Simulation summary

## hexagonal Au4Ag7 (P-6m2), neutral Au-on-Ag antisite defect (AuAg) (11-fold site), Au-rich case, periodic cell with 33 atoms
r²SCAN+SOC results
remark: doubtful: it includes the strain energy of another functional's geometry
formation energy: -0.02 eV

## La3ScO (Pm-3m), neutral La vacancy, 35-atom cell, from the pure elements
PET-OMat-S (machine-learned potential) results
formation energy: 1.89 eV

## rhombohedral W5Mo2 (R-3m), neutral W vacancy (VW) (next to 4 Mo and 4 W), W-rich case, periodic cell with 28 atoms
DFT (PBEsol) results
formation energy: 3.35 eV

## triclinic MgCd5S2Te4 (P1), neutral interstitial H (H(i)), 24-atom cell, μi = μi(pure element)
HSE06 hybrid DFT results
remark: doubtful: it includes the strain energy of another functional's geometry
formation energy: 1.88 eV

## trigonal In2Al4As3Sb3 (P3m1), neutral In vacancy (VIn) (next to 4 As), 48-atom cell, μi = μi(pure element)
PET-OMat-S+D3(BJ) (machine-learned potential) results
formation energy: 2.95 eV

## monoclinic Cd3Zn2SSe4 (Cm), neutral Zn self-interstitial (Zn(i)), 30-atom cell, μi = μi(pure element)
r²SCAN+D3(BJ)-ATM results
remark: doubtful: it includes the strain energy of another functional's geometry
formation energy: 2.21 eV

## Y3MoC3 (Cmcm), neutral Y vacancy (site 1 of 2), 28-atom cell, from the pure elements
DFT-LDA results
remark: doubtful: it includes the strain energy of another functional's geometry
formation energy: 5.12 eV

## tetragonal La8Ge5Bi (I-4), neutral Ge vacancy (VGe) (site 1 of 2), 28-atom cell, μi = μi(pure element)
rev-vdW-DF2 results
remark: doubtful: it includes the strain energy of another functional's geometry
formation energy: 2.97 eV

## orthorhombic Ba2InGa3 (Fmmm), neutral In vacancy (VIn), 24-atom cell, μi = μi(pure element)
PET-OMat-S (machine-learned potential) results
formation energy: 1.27 eV

## MgCdZn2O4 (I-42m), neutral Cd vacancy, 32-atom cell, from the pure elements
r2SCAN meta-GGA results
remark: doubtful: the cell, or its vacuum, may be too small for this result
formation energy: 4.89 eV

## tetragonal Fe2CoAl4 (I4/mmm), neutral Co-on-Al antisite defect (CoAl), 28-atom cell, μi = μi(pure element)
r²SCAN+rVV10 results
remark: doubtful: it includes the strain energy of another functional's geometry
formation energy: 0.65 eV

## BaZnCr2O8 (R-3), neutral Ba vacancy, 48-atom cell, from the pure elements
SCAN+rVV10 results
remark: doubtful: it includes the strain energy of another functional's geometry
formation energy: 11.92 eV